Crystal  Space group  Case  Functional  Frequency below which heat is carried in 100 nm grains (50%) [cm-1]  Frequency below which heat is carried in 100 nm grains (90%) [cm-1]
C₃La₂N₆  C2/m, No. 12  at 300 K  r2SCAN meta-GGA  72  166